Calculated properties

crystal & system & functional & remark & result \\
\hline
amorphous HfO$_{2}$ with 6.7 OH/nm² & reaction O-[C3H9Si]* + Hf(OiPr)4 → O-Hf(OiPr)3* + [C3H9Si]OiPr (Hf(OiPr)4 = tetraisopropoxohafnium) at a full inhibitor layer of (dimethylamino)trimethylsilane (bound by SiMe3(NMe2) + H* → SiC3H9* + C2H7N; 2.5 per nm²), less one molecule per cell,, 1.19 nm² supercell & HSE06-D3(BJ)//r²SCAN+rVV10 & not checked against measurements; one patch of a glass that a learned potential made & reaction energy (from the separated reactants to the adsorbed products) -1.98 eV; reaction energy (from the separated reactants to the separated products) -1.22 eV \\
amorphous SiO$_{2}$ with 4.1 OH/nm² & reaction O-H* + Mn(iPr-amd)2 → O-Mn(iPr-amd)* + HiPr-amd (Mn(iPr-amd)2 = bis(N,N'-diisopropylacetamidinato)manganese), 1.45 nm² supercell & HSE06-D3(BJ)//r²SCAN+rVV10 & not checked against measurements; one patch of a glass that a learned potential made; the slab has a lower form & reaction energy (from the separated reactants to the adsorbed products) -2.38 eV; reaction energy (from the separated reactants to the separated products) -0.51 eV; reaction energy (from the separated reactants to the separated products, with the surface annealed) -0.80 eV; desorption energy of the gaseous product 1.87 eV \\